Calculated properties

Calculations on trigonal BaMg2Bi2 (0001)/rhombohedral ScCl3 (0001) with r2SCAN+rVV10 with HSE06 band edges yield a valence offset (film less substrate) of 4.98 eV and a conduction offset (film less substrate) of 0.40 eV. Calculations on P-1 Te3SeO8(001) on P-4m2 InGaP2(100) [zincblende (110)] with r2SCAN+rVV10 with HSE06 band edges yield a valence offset (film less substrate) of -1.60 eV and a conduction offset (film less substrate) of 0.54 eV. Calculations on the Ga0.1875Al0.8125P/AlP heterojunction grown on GaP0.9375Sb0.0625(001) with HSE06 + SOC yield an electron barrier from the first layer into the second of -0.101 eV, a hole barrier from the first layer into the second of 0.116 eV, a theoretical first layer's gap of 2.212 eV and a theoretical second layer's gap of 2.227 eV. With r2SCAN+rVV10 with HSE06 band edges, we obtain for cubic C (100)/ferroelectric orthorhombic ZrO2 (100) a valence offset (film less substrate) of 3.37 eV and a conduction offset (film less substrate) of 3.18 eV. Calculations on Au (111) in contact with MgGa2O4 (001) with r2SCAN+rVV10 yield a spacing of 2.61 Å. With r2SCAN meta-GGA, we obtain for the a-Sc0.6Ti0.4O1.7/Ge interface (remark: a learned potential made the glass; this method failed its lab check) an insulator density of 3.516 g/cm³ and an insulator's optical permittivity of 4.293. Calculations on Ge in place of Si at the interface of SiO2 on Si(111), abrupt model (1.95×10¹⁴ per cm²) with HSE06 hybrid DFT (remark: energies inside the oxide are probably several eV too high; an idealized interface; this method failed its lab check) yield an energy relative to the main interface site (in place of Si, in the interior of Si) of 0.08 eV, an energy relative to the main interface site (in place of Si, in the second atomic layer of Si) of 0.00 eV and an energy relative to the main interface site (in place of Si, in the interior of SiO2) of 3.86 eV. With r2SCAN+rVV10, we obtain for I41/amd TiO2(101) on P21/m ZrS3(001) a work of separation of 0.29 J/m², a shortest distance across of 3.08 Å and an interface dipole of 0.28 eV. Calculations on Nb3Zr on amorphous HfSiO4 with r2SCAN meta-GGA (remark: a learned potential made the glass) yield a work function of the parted electrode of 3.494 eV and a unrelaxed work of separation of 2.399 J/m². With r2SCAN+rVV10, we obtain for TiN (001) in contact with AlF3 (10−10) (remark: this method failed a lab check: a work of adhesion's change between two substrates) a work of separation of 0.68 J/m², a work of adhesion (at most twice the metal's surface energy) of 0.68 J/m² and a contact angle of 128 degrees. Calculations on cubic FeNi3 (111) on hexagonal TaSi2 (0001) with r2SCAN+rVV10 yield a work of separation of 4.75 J/m², a shortest distance across of 2.28 Å and a contact potential of 1.03 eV. Calculations on crystalline Pt3Al on amorphous ZrO2 with 2 O/nm² between them with r2SCAN meta-GGA (remark: a learned potential made the glass; this method failed its lab check) yield an effective work function of 5.097 eV. Calculations on Pm-3m TiRu(110) on Fdd2 Au2O3(010) with r2SCAN+rVV10 yield a shortest distance across of 1.78 Å and an interface dipole of -1.36 eV. Calculations on the TaIr–SiGe (110) interface with r2SCAN with HSE06 band edges (remark: this method failed its lab check) yield an electron barrier of 0.62 eV and a hole barrier of 0.41 eV. With r2SCAN meta-GGA, we obtain for the HfSi2–SiGe (100) interface an interface energy of 1.41 J/m². Calculations on cubic TaIr3 (100) on cubic LaS (100) with r2SCAN+rVV10 yield a work of separation of 2.63 J/m², a shortest distance across of 2.70 Å and a contact potential of 2.97 eV.